Computed values

[r2SCAN+rVV10] CsPbI3 (Cmcm): conduction-band density of states effective mass = 2.37 m0, effective electron mass m_n* in the direction of lowest mass = 0.14 m0, maximum directional electron effective mass = 11.26 m0, energy separation to the next conduction band at the CBM = 1.10 eV, hole density-of-states effective mass = 0.99 m0, m_h* along the lightest direction = 0.36 m0
[r2SCAN+rVV10] NaSbSe2 (#15): conduction-band density of states effective mass = 1.53 m0, effective electron mass m_n* in the direction of lowest mass = 0.17 m0, maximum directional electron effective mass = 4.46 m0, energy separation to the next conduction band at the CBM = 0.02 eV, hole density-of-states effective mass = 0.33 m0, m_h* along the lightest direction = 0.19 m0
[r2SCAN] wulfenite (PbMoO4) (I41/a): conduction-band density of states effective mass = 4.66 m0, effective electron mass m_n* in the direction of lowest mass = 0.80 m0, maximum directional electron effective mass = 18.15 m0, energy separation to the next conduction band at the CBM = 0.63 eV, hole density-of-states effective mass = 4.59 m0, m_h* along the lightest direction = 1.22 m0
[r2SCAN+rVV10] sodium metathioantimonite (NaSbS2) (#166): conduction-band density of states effective mass = 0.45 m0, effective electron mass m_n* in the direction of lowest mass = 0.20 m0, maximum directional electron effective mass = 3.09 m0, energy separation to the next conduction band at the CBM = 1.24 eV, hole density-of-states effective mass = 6.36 m0, m_h* along the lightest direction = 0.80 m0